## BaNi2(AsO4)2 in R-3
r2SCAN+U results
rms displacement of O along c at 298 K: 0.099 Å
root-mean-square displacement of oxygen perpendicular to the c axis at 298 K: 0.085 Å